When a single interstitial Be atom in a-Si₃N₄ (charge 0, mean over cells) is calculated with r²SCAN (remark: a learned potential made the glass), the network deformation energy of the glass in the activated state of the diffusion hop is 4.34 eV.